Compound	System	Theory	Remark	Result
clean (111) surface of platinum	H2 adsorbed on a full inhibitor layer of acetylacetone (enol) (bound by Hacac → C5H7O2* + ½ H2; 2.4 per nm²), 1.67 nm² supercell, gas pressure 10 Pa	transition-state theory on rev-vdW-DF2//r²SCAN+rVV10	r2SCAN+rVV10 missed its lab check on layers' densities and losses	base-10 logarithm of the equilibrium fractional coverage of the intact adsorbate at 250 °C, without reactions -7.0
amorphous SiO$_{2}$ film surface with an areal OH density of 4.1/nm²	reaction O-H* + Ru(EtCp)(dmpd) → O-Ru(EtCp)* + Hdmpd (Ru(EtCp)(dmpd) = (2,4-dimethylpentadienyl)(ethylcyclopentadienyl)ruthenium) at a full inhibitor layer of (dimethylamino)trimethylsilane (bound by SiMe3(NMe2) + H* → SiC3H9* + C2H7N; 2.8 per nm²), less one molecule per cell,, 1.45 nm² supercell, gas pressure 10 Pa	transition-state theory on HSE06-D3(BJ)//r²SCAN+rVV10	not checked against measurements; from a constrained structure, not a true saddle; one patch of a glass that a learned potential made; the slab has a lower form; the top may be a constrained point on the way into the layer; with estimated vibrations	log10 of the first-order rate constant for reaction of the adsorbed species, in s⁻¹, at 250 °C -6.0; log10 of the reverse rate constant in s⁻¹ at 250 °C 4.2; log10 γ (γ = reaction probability per collision) at 250 °C -17.7
bare (100) face of TiN	reaction Mo(cht)(CO)3 → Mo(cht)(CO)2* + CO* (Mo(cht)(CO)3 = tricarbonyl(cycloheptatriene)molybdenum) at a full inhibitor layer of trimethoxy(propyl)silane (bound by Si(nPr)(OMe)3 → SiC5H13O2* + CH3O*; 1.7 per nm²), 1.78 nm² supercell, gas pressure 10 Pa	transition-state theory on rev-vdW-DF2//r²SCAN+rVV10	not checked against measurements; the top may be a constrained point on the way into the layer; with estimated vibrations	log10 of the first-order rate constant for reaction of the adsorbed species, in s⁻¹, at 250 °C -2.6
amorphous Si$_{3}$N$_{4}$ surface with 4.3 NH$_{2}$ nm⁻² and 4.3 NH nm⁻²	reaction N-[C6H12BO2]* + Hf(NMe2)4 → N-Hf(NMe2)3* + [C6H12BO2]NMe2 (Hf(NMe2)4 = tetrakis(dimethylamido)hafnium) at a full inhibitor layer of pinacolborane (bound by HBpin + H* → BC6H12O2* + H2; 1.7 per nm²), in-plane cell area 1.16 nm²	r²SCAN+rVV10	one patch of a glass that a learned potential made; the slab has a lower form	QTAIM charge of the reacting B atom at the transition state 2.30 e; QTAIM charge of the reacting Hf atom at the transition state 2.49 e
clean (110) surface of tungsten	reaction Y(MeCp)3 → C18H20Y* + H* (by C-H scission; Y(MeCp)3 = tris(methylcyclopentadienyl)yttrium) at a full inhibitor layer of aniline (bound by aniline → C6H6N* + ½ H2; 2.7 per nm²), less one molecule per cell,, in-plane cell area 1.48 nm²	r²SCAN+rVV10	not checked against measurements; an unconfirmed saddle	transition-state level, with the zero of energy at the separated reactants -1.00 eV; activation energy from the adsorbed state 0.62 eV; ΔE$_{TS}$, inhibited minus uninhibited surface, each at its best site 2.78 eV
amorphous Ta$_{2}$O$_{5}$ film surface with an areal OH density of 4.7/nm²	reaction Mo(MeCp)(CO)2(NO) → Mo(CO)2(NO)* + MeCp* (Mo(MeCp)(CO)2(NO) = dicarbonyl(methylcyclopentadienyl)(nitrosyl)molybdenum), 1.27 nm² supercell, gas pressure 10 Pa	transition-state theory on ωB97M-V//r²SCAN+rVV10	r2SCAN+rVV10 missed its lab check on sticking probabilities; one patch of a glass that a learned potential made; the saddle may be that of another motion; the slab has a lower form; with estimated vibrations	log10 of the first-order rate constant for reaction of the adsorbed species, in s⁻¹, at 250 °C -7.5
clean (10-10) surface of ruthenium	reaction MoO2Cl2 → MoOCl2* + O* at a full inhibitor layer of aniline (bound by aniline → C6H6N* + ½ H2; 3.3 per nm²), in-plane cell area 0.92 nm²	rev-vdW-DF2//r²SCAN+rVV10	not checked against measurements; an unconfirmed saddle; its electronic state is in doubt; r2SCAN+rVV10's magnetism here may be an artefact; the inhibitors move aside, over an unknown barrier	transition-state level, with the zero of energy at the separated reactants -1.29 eV; ΔE$_{TS}$, inhibited minus uninhibited surface, each at its best site 2.46 eV
amorphous HfO$_{2}$ film surface with an areal OH density of 6.7/nm²	butylsilane adsorbed, in-plane cell area 1.19 nm²	r²SCAN+rVV10	one patch of a glass that a learned potential made	shortest hydrogen–hafnium distance, from the molecule to the surface 2.43 Å; net Bader charge of the adsorbed molecule 0.00 e
pristine NiSi(010) in the Pnma setting, where b is the smallest lattice parameter	bis(cyclopentadienyl)ruthenium adsorbed, in-plane cell area 1.13 nm²	transition-state theory on optB88-vdW//r²SCAN+rVV10	not checked against measurements; the adsorbed molecule has a nearly broken bond; the slab has a lower form	Arrhenius parameter E$_{a}$ of molecular desorption at 250 °C 1.97 eV; base-10 logarithm of the rate constant for desorption of the intact molecule in s⁻¹ at 150 °C -6.2; base-10 logarithm of the rate constant for desorption of the intact molecule in s⁻¹ at 250 °C -1.7; base-10 logarithm of the rate constant for desorption of the intact molecule in s⁻¹ at 350 °C 1.3; base-10 logarithm of the rate constant for desorption of the intact molecule in s⁻¹ at 450 °C 3.5
Cu(100) bearing 0.5 ML of fourfold-hollow Cl in a centred (2×2) arrangement	MoO2Cl2 adsorbed, in-plane cell area 1.01 nm²	rev-vdW-DF2//r²SCAN+rVV10	not checked against measurements	molecular E$_{ads}$, negative for exothermic adsorption -0.34 eV
amorphous Al2O3 with 7.2 OH per nm², carrying the product of Ru(chd)(CO)3 → Ru(chd)(CO)2* + CO	reaction Ru(chd)(CO)2* + H2 → RuH(CO)2(chd·H)* (and then RuC8H10O2 leaves to the gas), 1.11 nm² cell	r²SCAN+rVV10	not checked against measurements; one patch of a glass that a learned potential made; the saddle covers only part of the step; the saddle may be that of another motion; the slab has a lower form	activation energy from the adsorbed state 0.79 eV; transition-state level, with the zero of energy at the separated reactants 0.68 eV
bare C54-TiSi$_{2}$(001) slab	reaction C2H5O* + H2 → EtOH + H* at a full inhibitor layer of ethanol (bound by EtOH → C2H5O* + H*; 5.1 per nm²), 1.57 nm² supercell, gas pressure 10 Pa	transition-state theory on optB88-vdW//r²SCAN+rVV10	r2SCAN+rVV10 missed its lab check on layers' densities and losses; the reference surface relaxed to a lower form; the slab has a lower form; the surface rearranged as it relaxed	E$_{a}$(from adsorbed state, 250 °C) in the Arrhenius rate law 0.89 eV; log10 of the first-order rate constant for reaction of the adsorbed species, in s⁻¹, at 250 °C -0.1; log10 γ (γ = reaction probability per collision) at 250 °C -14.8
distorted cubic TaN(100), bare	reaction Hf(NMe2)4 → C8H23HfN4* + H* (by C-H scission, on the surface's metal atoms; Hf(NMe2)4 = tetrakis(dimethylamido)hafnium) at a full inhibitor layer of (dimethylamino)trimethylsilane (bound by SiMe3(NMe2) → SiC5H14N* + ½ H2; 1.9 per nm²), in-plane cell area 1.54 nm²	r²SCAN+rVV10	not checked against measurements; its electronic state is in doubt; the ideal slab's distortion is peculiar to this cell	final-state energy with products adsorbed, relative to reactants at infinite separation -1.62 eV
Si$_{0.5}$Ge$_{0.5}$(100) surface in which each Si–Ge dimer has OH on Si and H on Ge, with the OH alternating between the two sides of the row	reaction MoO2Cl2 → MoOCl2(H)* + O* (in which the surface's Si-Ge bond parts, with what it took from the surface in brackets, with further changes of bonds), 1.22 nm² supercell, gas pressure 10 Pa	transition-state theory on rev-vdW-DF2//r²SCAN+rVV10	this method missed its lab check on sticking probabilities; a lower, reacted state exists; one random arrangement of the alloy; with estimated vibrations	log10 of the first-order rate constant for reaction of the adsorbed species, in s⁻¹, at 250 °C 4.9
clean (0001) surface of cobalt	reaction CoCp(CO)2 → Co(C5H5)(CO)* + CO* (CoCp(CO)2 = dicarbonyl(cyclopentadienyl)cobalt) at a full inhibitor layer of (dimethylamino)trimethylsilane (bound by SiMe3(NMe2) → SiC5H14N* + ½ H2; 2.0 per nm²), less one molecule per cell,, 1.47 nm² supercell, gas pressure 10 Pa	transition-state theory on r²SCAN+rVV10	not checked against measurements; the product can fall back, so it assumes a further step that takes 1 s; with estimated vibrations	base-10 logarithm of the per-site net rate in s⁻¹ at 150 °C, assuming no competing reactions 3.7; base-10 logarithm of the per-site net rate in s⁻¹ at 250 °C, assuming no competing reactions 3.1; base-10 logarithm of the per-site net rate in s⁻¹ at 350 °C, assuming no competing reactions 2.7
Si(100)-(2×1), with one Cl on each dimer atom versus amorphous SiO2 with 4.1 OH per nm²	initial uptake of bis(cyclopentadienyl)ruthenium with no inhibitor, precursor at 10 Pa	transition-state theory on r²SCAN+rVV10 (no better than guessing on published processes)	this method missed its lab check on sticking probabilities; first steps on ideal surfaces, not a film's selectivity; one patch of a glass that a learned potential made; the limits are for a further step that takes 1 s or no time; the slab has a lower form; this approach missed its lab check on selectivity; uptake on Cl-terminated Si may be too high	log10(uptake rate on Cl-terminated Si / uptake rate on SiO$_{2}$) at 150 °C (lower bound) -35.1; log10(uptake rate on Cl-terminated Si / uptake rate on SiO$_{2}$) at 250 °C (lower bound) -29.4; log10(uptake rate on Cl-terminated Si / uptake rate on SiO$_{2}$) at 350 °C (lower bound) -25.7; upper bound on log₁₀[r$_{uptake}$(Cl-terminated Si)/r$_{uptake}$(SiO$_{2}$)] at T = 150 °C -26.0; upper bound on log₁₀[r$_{uptake}$(Cl-terminated Si)/r$_{uptake}$(SiO$_{2}$)] at T = 250 °C -22.0; upper bound on log₁₀[r$_{uptake}$(Cl-terminated Si)/r$_{uptake}$(SiO$_{2}$)] at T = 350 °C -19.3
clean (111) surface of iridium	reaction HfCp(NMe2)3 → Hf(NMe2)3* + C5H5* (HfCp(NMe2)3 = (cyclopentadienyl)tris(dimethylamido)hafnium), 1.02 nm² supercell, gas pressure 10 Pa	transition-state theory on r²SCAN+rVV10	this method missed its lab check on sticking probabilities; crowded by its periodic images; the adsorbed molecule has a nearly broken bond; with estimated vibrations	log10(ν / s⁻¹) of the reaction out of the adsorbed state at 250 °C 13.4; log10 of the first-order rate constant for reaction of the adsorbed species, in s⁻¹, at 250 °C -4.7
Si(100)-(2×1):Cl with one Cl per dimer atom	reaction Hf(NEtMe)4 → Hf(NEtMe)3* + NEtMe* (opening one of the surface's Si-Si bonds; Hf(NEtMe)4 = tetrakis(ethylmethylamido)hafnium), in-plane cell area 1.18 nm²	r²SCAN+rVV10	-	interatomic distance across the newly formed Hf–Si bond in the relaxed product 3.21 Å; interatomic distance across the newly formed N–Si bond in the relaxed product 1.74 Å
(0001) surface of wurtzite CoO bearing 5.7 bridging OH groups per square nanometre, representing cobalt native oxide	MoO2Cl2 adsorbed on a full inhibitor layer of acetylacetone (enol) (bound by Hacac + OH* → C5H7O2* + H2O; 2.8 per nm²), less one molecule per cell,, in-plane cell area 1.40 nm²	r²SCAN+rVV10	not checked against measurements; includes a rearrangement of the surface	molecular E$_{ads}$, negative for exothermic adsorption -3.22 eV
clean (110) surface of molybdenum	(cyclopentadienyl)indium adsorbed on a full inhibitor layer of butanethiol (bound by BuSH → C4H9S* + ½ H2; 5.9 per nm²), 1.54 nm² supercell, gas pressure 10 Pa	transition-state theory on r²SCAN+rVV10	not checked against measurements; with estimated vibrations	base-10 logarithm of the equilibrium fractional coverage of the intact adsorbate at 250 °C, without reactions -10.2